PET-OMat-S (machine-learned potential) run on C1 Ir2 S1 (space group P6₃/mmc, #194) (remark: without LO-TO splitting) finished: top zone-centre optical mode = 398 1/cm
DFT-PBEsol run on Al1 Pt1 Ti2 (space group I4/mmm, #139) (remark: without LO-TO splitting) finished: top zone-centre optical mode = 352 1/cm
DFT-PBEsol run on fluorite-type barium chloride, P = 4 GPa (remark: without LO-TO splitting) finished: top zone-centre optical mode = 195 1/cm
PET-MAD-S 1.6 (machine-learned potential) run on InAu2Sb (space group P-6m2) (remark: without LO-TO splitting) finished: top zone-centre optical mode = 160 1/cm